1. LaAgIn6 in Cmmm, no. 65: DFT-r2SCAN permittivity at 633 nm (ε1) -24, permittivity at 633 nm (ε2) 22
2. SrCoRuP2 in I-4m2, no. 119: DFT-r2SCAN permittivity at 633 nm (ε1) 2.3, permittivity at 633 nm (ε2) 13